{"compound": "Y2Co5Ni12", "space_group": "R-3m", "method": "r2SCAN", "volume [Å3/atom]": 12}
{"compound": "TaNbP", "space_group": "Pnma", "method": "r2SCAN", "⟨q_Bader⟩(Ta) [e]": 0.73, "⟨q_Bader⟩(Nb) [e]": 0.91, "⟨q_Bader⟩(P) [e]": -1.63}